DFT results

Cu1 In2 Li1 Te4 in I-4, No. 82 by r2SCAN+rVV10 → electron band mass 0.14 m0
Ca2 Cu1 H6 Li1 in Fm-3m, No. 225 by r2SCAN meta-GGA → electron band mass 0.64 m0
Bi2 Cs1 K1 O4 in C2, No. 5 by r2SCAN meta-GGA → electron band mass 0.88 m0
CaNbSbO6 in P-31c by r2SCAN meta-GGA → electron band mass 1.00 m0
La3 Rb3 Se8 Zr1 in R-3m, No. 166 by r2SCAN+rVV10 → electron band mass 0.82 m0
Lu2SiAt2 in R-3m by r2SCAN+rVV10 → electron band mass 0.33 m0
Cl1 I1 S2 Sc2 in Pmm2, No. 25 by r2SCAN+rVV10 → electron band mass 1.90 m0
Cs2 O12 Ti1 W3 in R-3m, No. 166 by r2SCAN meta-GGA → electron band mass 1.30 m0
Cs3InI4 in Cmmm by r2SCAN+rVV10 → electron band mass 0.65 m0
Fr2CaCl4 in I4/mmm by r2SCAN+rVV10 → electron band mass 0.40 m0
Ca3BiP in Pm-3m by r2SCAN+rVV10 → electron band mass 0.10 m0
Mo1 Na4 O5 in I4, No. 79 by r2SCAN meta-GGA → electron band mass 11.00 m0
Ca2 Mo1 O6 Zn1 in P21/c, No. 14 by r2SCAN meta-GGA → electron band mass 2.90 m0
Hf1 K1 O3 Rb1 in C2/c, No. 15 by r2SCAN meta-GGA → electron band mass 0.48 m0
C5H9NO5Rh in P-1, No. 2 by r2SCAN+rVV10 → electron band mass 19.00 m0
Ag1 Cs1 O1 in I4/mmm, No. 139 by r2SCAN+rVV10 → electron band mass 0.42 m0
I6 Mg1 U1 in P-31m, No. 162 by r2SCAN+rVV10 → electron band mass 12.00 m0
K3 Pu2 Te6 Y1 in C2/m, No. 12 by r2SCAN+rVV10 → electron band mass 18.00 m0
C15H10N4O2 in P-1, No. 2 by r2SCAN+rVV10 → electron band mass 9.30 m0
C18H24N10O12Zn in P-1 by r2SCAN+rVV10 → electron band mass 8.90 m0
Cl2 F4 Na1 Sb1 in P42/m, No. 84 by r2SCAN meta-GGA → electron band mass 0.95 m0
Ba2 K1 O6 Pu1 in P21/c, No. 14 by r2SCAN meta-GGA → electron band mass 39.00 m0
Cl3 Rb2 Tl1 in Immm, No. 71 by r2SCAN+rVV10 → electron band mass 0.78 m0
Al2 Be1 S4 in I-4, No. 82 by r2SCAN meta-GGA → electron band mass 0.41 m0
Cs1 Cu1 Nd2 S4 in Cmcm, No. 63 by r2SCAN+rVV10 → electron band mass 0.62 m0
LiZnPO4·H2O in Pca21, No. 29 by r2SCAN meta-GGA → electron band mass 0.53 m0
Cu1 F6 Li1 Ra1 in P312, No. 149 by r2SCAN meta-GGA → electron band mass 33.00 m0
F5 Li2 U1 in Pmmn, No. 59 by r2SCAN+U → electron band mass 0.86 m0
Cs1 Pd1 S3 U1 in Cmcm, No. 63 by r2SCAN+rVV10 → electron band mass 6.80 m0
C15H24Cl2FeN24O8 in R3, No. 146 by r2SCAN+rVV10 → electron band mass 11.00 m0
Cd1 P4 Si2 Zn1 in I-4, No. 82 by r2SCAN meta-GGA → electron band mass 0.43 m0
Lu2 S3 in Pnma, No. 62 by r2SCAN meta-GGA → electron band mass 0.44 m0